First-principles data

crystal  space group  functional  average electron effective mass [m0]
AcGaO3  Pm-3m  r²SCAN  0.29